According to r2SCAN, the (100) facet of B₂MnMo₂ (P4/mbm) has an E_surf of 3.18 J/m².
According to r2SCAN, BiInO₃ (R3c) (temperature: 300) has a phonon thermal conductivity κ_ph in the direction where it is highest, from the Boltzmann equation with r2SCAN at 300 K of 4.09 W/(m·K), a Tr(κ_L)/3 of the isotopically pure material at 300 K (BTE, r2SCAN functional) of 3.97 W/(m·K), a four-phonon scattering rate of heat-carrying phonons normalized to their total rate at 300 K (Boltzmann equation, r2SCAN functional) of 11.4 %, a phonon mean free path at 50% cumulative lattice thermal conductivity at 300 K (BTE, r2SCAN) of 37.6 nm, a κ_lat along the a axis at 300 K from the phonon Boltzmann equation in r2SCAN of 3.91 W/(m·K) and a κ_ph(300 K) parallel to b from the Peierls–Boltzmann equation at the r²SCAN level of 3.91 W/(m·K).
According to HSE06, Ga3AlN4 (I-42m) (temperature: 300) has a maximum directional lattice thermal conductivity κ_lat at T = 300 K (BTE with HSE06 force constants) of 124.08 W/(m·K), an isotopically pure mean κ_L at 300 K (HSE06, BTE) of 134.33 W/(m·K), a Γ_4ph/Γ_total of heat-carrying modes (300 K, BTE, HSE06) of 2.5 %, a phonon mean free path at 50% cumulative lattice thermal conductivity at 300 K (BTE, HSE06) of 388.9 nm, a lattice thermal conductivity along the a axis at 300 K from the Boltzmann transport equation with HSE06 of 124.08 W/(m·K) and a lattice thermal conductivity along the b axis at 300 K from the Boltzmann transport equation with HSE06 of 124.08 W/(m·K).
According to r2SCAN, O₄Rb₄Sn (P2₁/c) has a magnetic moment of 0.00 μB/atom.
At the DD-r2SCANH with spin-orbit coupling level, dolomite-type B₂MgO₆Sn shows a DD-r2SCANH minimum direct gap minus fundamental gap of 0.09 eV.
At the r2SCAN level, SrC3F (P-3m1) shows a theoretical E_g of 0.00 eV.
At the PBE0 level, BiBO3 (P21/c) shows a formation energy of -1.87 eV/atom.
At the perturbation theory (r2SCAN) level, TaCoSi (F-43m) (temperature: 300, bands: hse06, carriers: holes, doping: 19) shows a clamped-ion permittivity ε_∞ used for AMSET transport calculations of 18.0.
According to HSE06, Si2TeS (P1) has a theoretical minimum direct energy gap of 1.08 eV.
According to strained cells' stresses (r2SCAN+rVV10), AuCuSiTe₄Zn (I4̄) (temperature: 600, bands: hse06, carriers: electrons, doping: 19) has a longitudinal modulus used as AMSET input of 93 GPa.
At the PBEsol with the coupling to phonons level, C₂MoTi (I4₁/amd) shows a γ of 9.63 mJ/(mol K²).
According to HSE06, K₂S₃Sn₂ (I2₁3) has a theoretical minimum direct energy gap of 1.61 eV.
At the r2SCAN level, SrZnOTe (P63mc) shows a magnetic moment of 0.00 μB/atom.
According to r2SCAN, CoNi₂Pd (P4/mmm) has a formation energy of 0.04 eV/atom.
At the r2SCAN+U level, Mg₁₅Ni₁₄O₃₂ (R32) shows a theoretical minimum direct energy gap of 1.11 eV.
At the derived from AMSET without the carriers' screening of phonons (r2SCAN's bands fitted to HSE06's, with spin-orbit coupling), and from the phonons' Boltzmann equation (r2SCAN+D4) level, At₂Zr (P6₃/mmc) (temperature: 300) shows a maximum n-type thermoelectric figure of merit at 600 K (κ_L scaled from 300 K) of 1.20.
According to r2SCAN+U, ilmenite-type MnO₃Sn has a shear modulus of elasticity of 57 GPa and a Young modulus of 152 GPa.
At the r2SCAN level, the (101) surface of YAg2Zn2GaTe2O12 (I41/acd) (remark: may be polar) shows an E_surf of 1.08 J/m².
According to HSE06 with spin-orbit coupling where it matters, over all directions, Na2Li2Ca8BiSb3O4 (Pmmm) (carriers: both) has a m_e* of 0.20 m_e.
According to strained cells' levels (r2SCAN, without spin-orbit coupling), CdGe7Te8 (R3m) (temperature: 600, bands: hse06, carriers: holes, doping: 19) has a DP constant for holes of 3.4 eV.
At the r2SCAN+U level, O₆Sr₃W (P1) shows a theoretical E_g of 3.59 eV.
At the r2SCAN level, KNa3CaFe3(PO4)4 (Pm) shows a maximum local magnetic moment of 3.40 Bohr magnetons, a saturation magnetisation μ_0M_s of 0.14 T and an energy advantage of parallel spin alignment over the best alternative arrangement of -4 meV per magnetic atom.
At the HSE06 level, RhIr2 (C2/m) shows a volume per atom of 13.8 A^3/atom.
According to r2SCAN, the (101) surface of TiSnF6 (Cc) has an E_surf of 0.26 J/m².